{"compound": "fluorinated monoclinic HfO2(-111), with 18.3 F per nm²", "system": "one impact of a neutral 50 eV Xe atom, incident along the normal, on a line that passes 1.14 Å from F 1.0 Å above the top and 1.30 Å from Hf 0.5 Å below the top, slab at 0 K, at the moment of the greatest force on the projectile", "method": "PBEsol on r2SCAN geometries", "remark": "not checked against measurements; one trajectory, not a mean", "E_pot − E_pot(slab at rest, projectile at ∞) [eV]": 18.96}
{"compound": "reconstructed a-Al₂O₃ surface with F", "system": "one impact of a neutral 25 eV Ar atom, normal incidence, aim point 0.1 Å from the highest-lying Al, line–atom distances 0.84 Å (F, 1.3 Å above top) and 0.10 Å (Al, at top), 0 K slab, at the peak of the force on the projectile", "method": "DFT (r2SCAN)", "remark": "not checked against measurements; one trajectory, not a mean; a learned potential made the glass", "E_pot − E_pot(slab at rest, projectile at ∞) [eV]": 6.68}
{"compound": "(2×1)-reconstructed silicon (100) surface with one fluorine atom bonded to each dimer atom", "system": "one impact of a neutral 50 eV Ar atom, incident at 75° from the normal, on a line that passes 1.24 Å from F 1.5 Å above the top and 0.74 Å from F 1.5 Å above the top, slab at 0 K, at the moment of the greatest force on the projectile", "method": "PBEsol on r2SCAN geometries", "remark": "not checked against measurements; one trajectory, not a mean", "E_pot − E_pot(slab at rest, projectile at ∞) [eV]": 5.61}
{"compound": "rearranged form of amorphous Si3N4 with F and NH", "system": "one impact of a neutral 15 eV Ar atom, incident along the normal, aimed at a point 0.1 Å from the middle of the widest gap between the top atoms, on a line that passes 0.24 Å from H 1.7 Å below the top and 0.37 Å from N 2.5 Å below the top, slab at 0 K, at the moment of the greatest force on the projectile", "method": "DFT (r2SCAN)", "remark": "not checked against measurements; one trajectory, not a mean; a learned potential made the glass", "E_pot − E_pot(slab at rest, projectile at ∞) [eV]": 5.32}
{"compound": "TiN(111), with a full layer of NH in the places of the next N", "system": "one impact of a neutral 25 eV Ar atom, incident along the normal, on a line that passes 1.44 Å from H 1.0 Å above the top and 1.54 Å from H 1.0 Å above the top, slab at 0 K, at the moment of the greatest force on the projectile", "method": "PBEsol on r2SCAN geometries", "remark": "not checked against measurements; one trajectory, not a mean", "E_pot − E_pot(slab at rest, projectile at ∞) [eV]": 15.71}